Crystal	Space group	Case	Theory	Remark	Result
ordered In1.5Al0.5O3	R3	[0001] axis strained uniaxially by -1.6%	PBE	doubtful	hole effective mass (harmonic mean over directions) 2.501 m_e
ordered Ge0.5Si0.5O2	Cmmm	+1.6% strain along the [100] axis, no transverse cell relaxation	PBE+D3	-	hole effective mass (harmonic mean over directions) 1.385 m_e; energy difference ΔE with respect to the unstrained lattice 3.544 meV atom⁻¹; stress along the uniaxial loading direction (positive for tension) 7.819 GPa
Ga8SnGeO16	P-1	(010) biaxial strain, ε = -1%	SCAN	doubtful	hole effective mass (harmonic mean over directions) 3.186 m_e
WSeTe	P-6m2	(0001) biaxial strain, ε = +3%	vdW-DF-cx	doubtful: the gap is so narrow that the bands may be inverted	hole effective mass (harmonic mean over directions) 0.722 m_e
moschelite (HgI)	-	at 1 GPa	LDA	-	hole effective mass (harmonic mean over directions) 0.398 m_e
Cd2Hg2S3Se	P3m1	-	TASK	-	hole effective mass (harmonic mean over directions) 0.305 m_e
zircon-type ZrSiO4	-	-	WC	-	hole effective mass (harmonic mean over directions) 2.198 m_e
ZnSiO3	R32	-	LDA	doubtful	hole effective mass (harmonic mean over directions) 1.251 m_e
CSi2O6	C222	at 2 GPa	PBEsol	doubtful	hole effective mass (harmonic mean over directions) 2.275 m_e
TlAlTe2	I4/mcm	-	PBEsol	-	hole effective mass (harmonic mean over directions) 0.368 m_e; Voigt–Reuss–Hill shear modulus 16.93 GPa; VRH Young's modulus 42.44 GPa; elastic stiffness constant C11 42.17 GPa; elastic stiffness constant C12 18.78 GPa
Bi2SeTe2	-	2D sheet	r²SCAN	-	hole effective mass (harmonic mean over directions) 0.550 m_e
ZrGe5N8	R-3m	-	r²SCAN	-	hole effective mass (harmonic mean over directions) 0.447 m_e
Sc3Al2N5	C2/m	-3% biaxial strain in the (100) plane	r²SCAN	-	hole effective mass (harmonic mean over directions) 0.425 m_e; energy difference ΔE with respect to the unstrained lattice 31.47 meV atom⁻¹; mean biaxial stress (tension positive) -16.80 GPa
Mg3H4O5	P-3m1	[1-100] axis strained uniaxially by +2%	PBEsol+D3	-	hole effective mass (harmonic mean over directions) 1.242 m_e
HfPtS4	P2/m	(100) biaxial strain, ε = -2.4%	rev-vdW-DF2	-	hole effective mass (harmonic mean over directions) 0.591 m_e; energy difference ΔE with respect to the unstrained lattice 11.34 meV atom⁻¹; mean biaxial stress (tension positive) -3.726 GPa
GeSi2O6	C2	(001) biaxial strain, ε = +1%	mBJ	doubtful	hole effective mass (harmonic mean over directions) 3.944 m_e